{"formula": "the gas-phase reaction CaI2 → CaI + I", "xc": "ωB97M-V//PBE0-D3(BJ)", "remark": "not checked against measurements", "bond-breaking enthalpy at 298 K [kJ/mol]": 353.2, "reaction free energy at 298 K and 1 bar [kJ/mol]": 317, "reaction free energy at 500 K and 1 bar [kJ/mol]": 290, "reaction free energy at 700 K and 1 bar [kJ/mol]": 263}
{"formula": "cubic W", "sg": "Pm-3n", "case": "F at a vacancy trap site, lowest-energy W site, F coordinated by 3 W", "xc": "r²SCAN", "remark": "rough, from a coarse k-mesh", "relaxation volume [Å^3]": -1.7}
{"formula": "bare RuAl(110)", "case": "intact adsorbed B2H6, coverage 1.00 per nm²", "xc": "r²SCAN on r²SCAN+rVV10 geometries", "remark": "at best metastable, as a reacted form is lower", "post-adsorption work function φ [eV]": 4.48}
{"formula": "formation of the AsFBr⁺/F⁻ ion pair in electron collisions with free AsF2Br molecules", "xc": "PBE0-D3(BJ)//ωB97X-D3(BJ)", "remark": "not checked against measurements", "thermochemical threshold E_th(0 K) [eV]": 10.05}
{"formula": "unsupported 3-cation-layer HfO2 (111) slab cleaved from the monoclinic P21/c phase", "case": "clean surface", "xc": "r²SCAN+rVV10", "remark": "not checked against measurements", "⟨M–O⟩ bond length of 2-coordinated surface O atoms [Å]": 1.99, "Bader partial charge averaged over surface oxygen atoms bridging 2 cations [e]": -1.26, "⟨M–O⟩ bond length of 3-coordinated surface O atoms [Å]": 2.14, "Bader partial charge averaged over surface oxygen atoms bridging 3 cations [e]": -1.33, "⟨M–O⟩ bond length of 4-coordinated surface O atoms [Å]": 2.20, "Bader partial charge averaged over surface oxygen atoms bridging 4 cations [e]": -1.34}
{"formula": "formation of the MoOCl2⁺/Cl⁻ ion pair in electron collisions with free MoOCl3 molecules", "xc": "ωB97M-V//ωB97X-D3(BJ)", "remark": "not checked against measurements", "thermochemical threshold E_th(0 K) [eV]": 8.97}
{"formula": "monoclinic Ga2O3", "case": "arsenic substituting for oxygen, threefold-coordinated O site with two tetrahedral Ga neighbors, -1 charge state, As displaced off-site, free-carrier scattering neglected, defect concentration 1×10²⁰ cm⁻³, directionally averaged", "xc": "r²SCAN + T-matrix and Boltzmann transport", "remark": "this method missed its lab check on dopants that give free carriers; the defect's scattering is probably a little low", "κ_L (300 K, boundary MFP 20 nm) [W/(m·K)]": 4.90, "κ_L (300 K, boundary MFP 100 nm) [W/(m·K)]": 7.41, "κ_L (300 K, boundary MFP 1000 nm) [W/(m·K)]": 11.0}
{"formula": "the gas-phase dissociation Ru(allyl)I(CO)2⁻ → Ru(allyl)(CO)2 + I⁻", "xc": "ωB97M-V//ωB97X-D3(BJ)", "remark": "not checked against measurements", "energy change on dissociation at 0 K [eV]": 1.19}
{"formula": "reaction AlH3Cl* + Cu* → AlH2Cl* + CuH* on Cu(111)", "xc": "r²SCAN+rVV10//rev-vdW-DF2", "remark": "the same calculation in rev-vdW-DF2 missed its lab check; the saddle is only one stage's, and another may be higher; DFT didn't follow the whole path", "E_TS − E_IS, with the reactants adsorbed separately as the initial state [eV]": 0.19}
{"formula": "MgF2(110)", "case": "reaction Mg* + PMe3(g) → Mg(PMe3)* at a top Mg atom (originally bonded to 5 F), 1.58 nm² cell", "xc": "r²SCAN+rVV10", "remark": "not checked against measurements", "reaction energy of the ligand's uptake [eV]": -1.42}
{"formula": "CH3NCH2(a) → CH3NCH(a) + H(a) on the Al-terminated (001) face of θ-CuAl2", "xc": "RPBE//rev-vdW-DF2", "remark": "not checked against measurements", "surface reaction energy ΔE, each adsorbate in its own cell [eV]": 0.66}
{"formula": "dried non-crystalline SiO2 with strained, surface-exposed Si and free OH at an areal density of 1.4 nm⁻²", "case": "surface Si atom (bonded to 4 O, and to N of the adsorbate; 1.5 Å below the adsorbate-free surface's top heavy atom) beside intact adsorbed trisilylamine, surface concentration Γ = 0.69 nm⁻²", "xc": "r²SCAN+rVV10", "remark": "one small patch, and a learned potential made the glass; the surface is metastable, as it has a lower form; at best metastable, as a reacted form is lower", "distance from Si to its nearest bonded O neighbour [Å]": 1.69, "d_max(Si–O) [Å]": 1.75, "bond length between surface Si and adsorbate N [Å]": 1.90}
{"formula": "monoclinic P21/c Hf0.5Zr0.5O2 with 6.25% cation-site Mg doping and 3.12% of O sites vacant for charge compensation", "case": "fully relaxed, single Hf15Zr15Mg2O62 SQS", "xc": "r²SCAN+rVV10", "remark": "not checked against measurements", "K_VRH [GPa]": 203, "Hill average of the shear modulus, μ_H [GPa]": 94}
{"formula": "Si + Sc system (two neutral atoms in free space)", "case": "lowest electronic state found, classical scattering, repulsive part of the potential, vs. center-of-mass energy", "xc": "scalar-relativistic r²SCAN", "remark": "not checked against measurements", "σ_MT(E = 100 eV) [Å²]": 3.25, "σ_MT(E = 300 eV) [Å²]": 1.84, "σ_MT(E = 1000 eV) [Å²]": 0.799, "σ_MT(E = 3000 eV) [Å²]": 0.352}
{"formula": "free-standing rs-MgO(100) (bulk space group Fm-3m, thickness of 8 cation layers)", "case": "2×2 supercell, 2 HF adsorbed on each surface per 35 Å² cell", "xc": "r²SCAN+rVV10", "remark": "not checked against measurements", "average cation Bader charge in cation layer 1 from the surface (averaged over both surfaces) [e]": 1.69, "average cation Bader charge in cation layer 2 from the surface (averaged over both surfaces) [e]": 1.67, "average cation Bader charge in cation layer 3 from the surface (averaged over both surfaces) [e]": 1.67, "average cation Bader charge in cation layer 4 from the surface (averaged over both surfaces) [e]": 1.67}
{"formula": "GaAs", "sg": "F-43m", "case": "ordered Mg-for-Ga substitution (1 per 8 Ga sites), neutral Ga7MgAs8 supercell, space group F-43m, uniaxial tension along [111], all other stress components relaxed", "xc": "r²SCAN", "d_min(Ga–As) at peak stress (neighbor pairs of the unstrained lattice) [Å]": 2.45, "max. Ga-As interatomic distance at max. stress (zero-strain neighbor list) [Å]": 2.90, "d_min(Mg–As) at peak stress (neighbor pairs of the unstrained lattice) [Å]": 2.62, "max. Mg-As interatomic distance at max. stress (zero-strain neighbor list) [Å]": 2.67}
{"formula": "B3 AlAs", "case": "silicon substituting for aluminum, charge state +1", "xc": "r²SCAN", "remark": "such values missed their lab check, which had only other elements", "mean initial-state Al 2p binding energy shift of 11 atoms at 4.0 Å from the defect centre, relative to the pristine crystal [eV]": 0.36}
{"formula": "gaseous Rh(CO)(NH3)⁻", "case": "singlet, anion of: ammine(carbonyl)rhodium", "xc": "ωB97X-D3(BJ)", "zero-point energy E_ZP [eV]": 1.222, "lowest harmonic frequency [cm-1]": 82, "highest ν_harm [cm-1]": 3611}
{"formula": "bare amorphous InGaZnO4", "case": "C atom (in C4H10Ga; bonded to 3 H and C; one of 2 alike) of reacted GaEt3 (split into C4H10Ga (on O) and C2H5 (on Ga)), coverage 0.86 per nm²", "xc": "PBEsol ΔSCF on r²SCAN+rVV10 geometries", "remark": "its lab check passed, but had no case like this; one small patch, and a learned potential made the glass; other products may be lower", "C 1s BE (vs. E_vac of the adsorbate-free surface, one-point calibration to experiment) [eV]": 289.85}
{"formula": "amorphous SiBCN with 8% H (modelled as Si28B24N54C8H10)", "case": "reaction Si-C + H2 → Si-H + H-C of one molecule with one Si-C bond, at the bond with the lowest transition state found", "xc": "PBE0-D3(BJ) on r²SCAN+rVV10 geometries", "remark": "barely checked against measurements; the glass is a bond-switching model; this glass's gap and easiest reactions may be those of defects; probably about 0.2 eV too low, to judge by coupled cluster on molecules; the attacked bond doesn't fully break", "activation barrier ΔE‡ referenced to the molecule's most stable precursor state at the bond [eV]": 0.95}
{"formula": "corundum (Al2O3)", "case": "nitrogen-vacancy pair (N_O–V_Al), q = -1, S = 1/2, approximately C1 symmetry", "xc": "HSE06", "combined contribution of all aluminum atoms to the net spin magnetisation [electrons]": 0.01, "combined contribution of all nitrogen atoms to the net spin magnetisation [electrons]": 0.84, "combined contribution of all oxygen atoms to the net spin magnetisation [electrons]": 0.15}
{"formula": "zinc-blende CdS", "sg": "F-43m", "case": "Sb on S's site", "xc": "HSE06", "remark": "not checked against measurements", "emission FWHM at 300 K for electron capture in charge state 0 [eV]": 0.36}
{"formula": "amorphous Ga-Zn mixed oxide with a molar Ga-to-Zn ratio of 5:1", "case": "Ga atom (with a share of the trapped electrons; neighbours O at 1.95, 1.97, 1.99 and 2.17 Å; nearest metal Ga at 2.48 Å; 2.61 Å from the defect) at interstitial H (charge -1; as a hydroxyl; nearest metals Ga at 2.3 Å, Zn at 2.4 Å, Ga at 2.5 Å, Ga at 2.6 Å and Ga at 2.7 Å)", "xc": "r²SCAN ΔSCF", "remark": "not checked against measurements; a learned potential made the glass; metals trap two of the electrons, and in HSE06 such forms are almost never as stable as charge +1; includes a lasting rearrangement of the glass; without the cell's charged background, about 0.2 eV higher per unit of positive charge", "Ga 2p core-level shift (CLS) from the mean Ga binding energy in the pristine film [eV]": 0.06}
{"formula": "H⁻ production by DEA to gas-phase TeH(CF3) with Te(CF3) as the neutral fragment", "xc": "B2GP-PLYP-D3(BJ)//ωB97X-D3(BJ)", "remark": "not checked against measurements", "thermochemical threshold E_th(0 K) [eV]": 2.14}